compound  symmetry  system  functional  IP [eV]
La3BiO6  Ibca, #73  (111)-oriented surface  r²SCAN  4.75
Ba5Hf4S13  I4/mmm, #139  (001)-oriented surface  r2SCAN+rVV10  4.36